DFT results

AlGaCu$_{2}$S$_{4}$ [I$\bar{4}$2m] by r2SCAN → Debye-averaged speed of sound 3.44 km/s, maximum speed of sound in any direction 6.35 km/s, minimum sound velocity over all directions 2.37 km/s, polycrystalline specific acoustic impedance ρv_L 23.5 MRayl, minimum lattice thermal conductivity at 300 K (Cahill model) 0.86 W m⁻¹ K⁻¹
Al$_{2}$MnO$_{5}$ [Cmcm] by r2SCAN → Debye-averaged speed of sound 6.08 km/s, maximum speed of sound in any direction 10.22 km/s, minimum sound velocity over all directions 4.47 km/s, polycrystalline specific acoustic impedance ρv_L 38.6 MRayl, minimum lattice thermal conductivity at 300 K (Cahill model) 1.64 W m⁻¹ K⁻¹
Th$_{3}$ScP$_{2}$O$_{3}$N [P3m1] by r2SCAN → Debye-averaged speed of sound 3.44 km/s, maximum speed of sound in any direction 5.56 km/s, minimum sound velocity over all directions 2.97 km/s, polycrystalline specific acoustic impedance ρv_L 43.8 MRayl, minimum lattice thermal conductivity at 300 K (Cahill model) 0.85 W m⁻¹ K⁻¹
FeNaO$_{3}$ [Cmcm] by r2SCAN → Debye-averaged speed of sound 4.54 km/s, maximum speed of sound in any direction 8.97 km/s, minimum sound velocity over all directions 3.43 km/s, polycrystalline specific acoustic impedance ρv_L 31.0 MRayl, minimum lattice thermal conductivity at 300 K (Cahill model) 1.46 W m⁻¹ K⁻¹